{"compound": "η-AuSn4", "space_group": "Ccce", "system": "(001) surface, 9.8 Å film", "method": "DFT (PBEsol)", "remark": "doubtful", "near-Fermi-level density of states (DOS, window half-width ≈ 0.2 eV) [states/eV per atom]": 0.451}